Computed values

MnFeF6 (P-3); HSE06 hybrid DFT; magnetic moment 0.3 μ_B/atom
Ba3Mn4Zn4As4Te5 (I-4m2); r2SCAN+rVV10; magnetic moment 0.0 μ_B/atom
Sc2Ag3Ge3 (Pm); r2SCAN meta-GGA; magnetic moment 0.0 μ_B/atom
Cu2WO6 (P63/mcm); r2SCAN meta-GGA (remark: the magnetic order is undecided); magnetic moment 0.0 μ_B/atom
MnAlZrO5 (P21/c); HSE06 hybrid DFT; magnetic moment 0.0 μ_B/atom
NbCo3P2 (P21/m); r2SCAN+rVV10; magnetic moment 0.0 μ_B/atom
Sn2SiO4 (P-4m2); r2SCAN+rVV10; magnetic moment 0.0 μ_B/atom
Ca2AsI (Fd-3m); HSE06 hybrid DFT; magnetic moment 0.0 μ_B/atom
TiIr2O5 (Cc); HSEsol; magnetic moment 0.0 μ_B/atom
Cu2PdGeO5 (P63/mmc); r2SCAN meta-GGA; magnetic moment 0.0 μ_B/atom
SnTeO4 (C2); r2SCAN+rVV10; magnetic moment 0.0 μ_B/atom
Sr2Mg3O5 (Cmcm); r2SCAN meta-GGA; magnetic moment 0.0 μ_B/atom